First-principles data

Interstitial Pd at the 90° Shockley partial in Si in Fd-3m (Burgers vector 1/6⟨112⟩, line along ⟨110⟩, glide plane (111), core structure: glide set, with the double-period reconstruction, one defect per 15.4 Å of line) was studied in r2SCAN, where its distance from Pd to its nearest atom (in the bulk, charge 0) equals 2.46 Å, its Löwdin charge of Pd (in the bulk, charge 0) equals 0.43 e and its relaxation volume (in the bulk, charge 0) equals 7.8 Å³. Substitutional Pd (Nb site) at the 1/2⟨111⟩ dislocation of screw character in niobium metal (Nb) in Im-3m, no. 229 (dislocation with b = 1/2⟨111⟩ lying along ⟨111⟩, defect–image distance 8.5 Å along the line) was studied in PBEsol, where its distance from Pd to its nearest atom (in the bulk) equals 2.83 Å and its Löwdin charge of Pd (in the bulk) equals 0.33 e.